| Formula | Symmetry | experimental value | Theory | Result |
|---|---|---|---|---|
| rock salt tin monophosphide | - | density = 5.86 g/cm³ (NaCl type, high-pressure phase quenched to ambient, powder X-ray diffraction), a = 5.536 Å (NaCl type, high-pressure phase quenched to ambient, powder X-ray diffraction) | GGA-PBEsol | ρ 5.923 g/cm³; mean nearest-neighbour distance 2.758 angstrom; lattice parameter along the a axis 5.516 angstrom; minimum distance from Sn to any other atom 2.758 angstrom |
| CrTiC2 | P4/mmm | - | GGA-PBE | ρ 5.466 g/cm³; mean nearest-neighbour distance 2.085 angstrom |
| Mo3NbN4 | P-3m1 | - | GGA-PBE | ρ 8.824 g/cm³; mean nearest-neighbour distance 2.189 angstrom; lattice parameter along the a axis 2.879 angstrom; c 22.90 angstrom |
| GeSi5C6 | P3m1 | - | GGA-PBE | ρ 3.661 g/cm³; mean nearest-neighbour distance 1.899 angstrom; lattice parameter along the a axis 3.123 angstrom; c 15.31 angstrom; average Ge-site bond length (4 nearest neighbors) 1.955 angstrom |